{"compound": "t-LaVO4", "system": "uniaxial strain ∥ [100]: +1%", "method": "SevenNet-l3i5 (machine-learned potential)", "energy relative to the unstrained cell [meV/atom]": 0.661, "uniaxial stress, positive in tension [GPa]": 1.332}
{"compound": "rhombohedral graphite (C)", "space_group": "R-3m", "system": "uniaxial strain ∥ [11-20]: +1.5%", "method": "optB88-vdW", "energy relative to the unstrained cell [meV/atom]": 5.916, "uniaxial stress, positive in tension [GPa]": 14.24}
{"compound": "T′-La2CuO4", "space_group": "I4/mmm", "system": "(100) plane strained biaxially by +1.6%, remaining dimensions unchanged", "method": "MACE-MPA-0 (machine-learned potential)", "energy relative to the unstrained cell [meV/atom]": 5.947, "mean in-plane stress, positive in tension [GPa]": 3.894}
{"compound": "InGaAs2", "space_group": "P3m1", "system": "+2.4% biaxial strain in the (10-10) plane, other dimensions held", "method": "DFT-r2SCAN", "energy relative to the unstrained cell [meV/atom]": 12.56, "mean in-plane stress, positive in tension [GPa]": 3.197}